Simulation summary

* GaN, Cd_{Ga}-Cd_{Ga} complex, charge -1, spin 1/2, about Cs symmetry, nucleus: Ga with 4 N at 1.92 to 1.96 Å, 5.04 Å from the atom with the most spin, mean of 2 alike: r²SCAN on HSE06 geometries quadrupole coupling eQVzz/h of ⁶⁹Ga -6.52 MHz, net spin on the atom (in its Voronoi cell) 0.001 electrons